DFT results

At the vdW-DF3-opt2 level, Zr₈Cu (I4/mmm) shows a mean density of states in a window of roughly ±0.2 eV centred on E_F of 1.340 states/eV per atom. According to BLYP, Nb2WCrC2 (P4mm) has a mean density of states in a window of roughly ±0.2 eV centred on E_F of 0.552 states/eV per atom.